Computed values

PBE+D3(BJ) predicts that AlBiMg10 (space group C2, monoclinic) (remark: doubtful: the k-mesh, or the interpolation on it, may be too coarse) has a D(E) averaged from about 0.4 eV below to about 0.4 eV above EF of 0.427 states/eV per atom.
DFT (LDA) predicts that COZr2 (space group R-3m, rhombohedral) has a D(E) averaged from about 0.4 eV below to about 0.4 eV above EF of 0.299 states/eV per atom.